HfZrO4 [Pc], vacancy of O next to a vacancy of Zr, on the O site with 1 Hf + 2 Zr neighbours at a mean 2.11 Å, net spin 0 μB at charge 0 and 1 μB at charge -1
functional: r2SCAN
remark: one charge is never the lowest (negative U); this method missed its lab check
ε(0/-1) − E_v: 0.65 eV
E_c − ε(0/-1): 3.82 eV

beta-gallia, Cu_i
functional: HSE06
remark: a lower state may be missing; less sure for a partly filled d or f shell; a charge may not be stable; the carriers may be the host's own; the host's gap may be too narrow; this method missed its lab check
ε(+3/+2) − E_v: 0.18 eV

zinc-blende GaSb [F-43m], Ba on Ga's site
functional: DD-RSH-CAM
remark: an unsure finite-size correction; not converged with the cell's size; spin-orbit coupling matters here, and is left out; a charge may not be stable; this method missed its lab check
ε(+1/0) − E_v: 0.19 eV
E_c − ε(+1/0): 0.82 eV
ε(0/-1) − E_v: 0.31 eV
E_c − ε(0/-1): 0.70 eV

rhombohedral barium titanium oxide, Au_Ba
functional: G0W0 from r2SCAN + r2SCAN relaxation energies
remark: spin-orbit coupling matters here, and is left out; less sure for a partly filled d or f shell; the host's gap is unsure; not converged with the cell's size; not checked against measurements
ε(+1/-1) − E_v: 1.76 eV

tausonite (strontium titanium oxide), Sc_Ti
functional: HSE06
remark: less sure for a partly filled d or f shell; the host's gap is unsure; set by a bond between the host's own atoms, which hardly bind the guest; not checked against measurements
ε(+1/-1) − E_v: 0.46 eV
E_c − ε(+1/-1): 2.87 eV

magnesium aluminum oxide spinel [Fd-3m], Au_Mg
functional: r2SCAN with HSE06 band edges
remark: spin-orbit coupling matters here, and is left out; less sure for a partly filled d or f shell; the host's gap may be too narrow; this method missed its lab check
ε(+2/+1) − E_v: 1.14 eV
E_c − ε(+2/+1): 6.04 eV
ε(+1/0) − E_v: 2.07 eV
E_c − ε(+1/0): 5.11 eV
ε(0/-1) − E_v: 3.45 eV
E_c − ε(0/-1): 3.73 eV

low quartz (silicon dioxide), P_Si–Vac_Si, net spin 0 μB at charge -1 and 1 μB at charge -2
functional: r2SCAN
remark: one charge is never the lowest (negative U); this method missed its lab check
ε(-1/-2) − E_v: 4.04 eV
E_c − ε(-1/-2): 2.56 eV

alpha-aluminium oxide [R-3c], Hg_Al, net spin 1 μB at charge 0 and 0 μB at charge -1
functional: DD-r2SCAN
ε(0/-1) − E_v: 2.65 eV
E_c − ε(0/-1): 7.50 eV

wurtzite GaN [P63mc], Cd on Ga's site next to Si on Ga's site, in its lowest form at each charge
functional: DD-r2SCAN
remark: not checked against measurements
ε(+1/0) − E_v: 0.39 eV
pressure dependence of the (+1/0) level above E_V, d(E_T − E_V)/dP: -4 meV/GPa
pressure derivative of the (+1/0) level depth below the conduction-band minimum: 41 meV/GPa

dysprosium(III) oxide [Ia-3], Se_O
functional: HSE06
remark: an unsure finite-size correction; the carriers may be the host's own; a charge may not be stable; the host's gap may be too narrow; 4f levels left out
ε(+6/+4) − E_v: 0.55 eV
E_c − ε(+6/+4): 4.92 eV

MgZnO2 [Pmc2_1], Si_O, an ordered alloy, on the 2a site with 2 Mg + 2 Zn neighbours at a mean 1.98 Å
functional: HSE06
remark: the host's gap may be too narrow
ε(+4/+3) − E_v: 2.46 eV
E_c − ε(+4/+3): 1.40 eV
ε(+3/+2) − E_v: 2.93 eV
E_c − ε(+3/+2): 0.93 eV

4H-carborundum [P6_3mc], Sc_Si–Vac_Si, on the quasi-cubic site of Si and the quasi-cubic site of Si, net spin 2 μB at charge -1 and 3 μB at charge -2, in a metastable form at charge -2
functional: HISS
remark: the same atoms are lower as another defect; the spin is unsure; the pair isn't bound at some charges; this method missed its lab check
ε(-1/-2) − E_v: 2.13 eV
E_c − ε(-1/-2): 1.55 eV